{"formula": "Co₃Ni₂Ag₃", "sg": "Cmmm", "xc": "LDA", "remark": "doubtful: the cell and its end members may not have kept one structure", "energy relative to the composition-weighted average of Ni₅Ag₃ and Co₅Ag₃ in their Cmmm forms [meV/atom]": 16.63}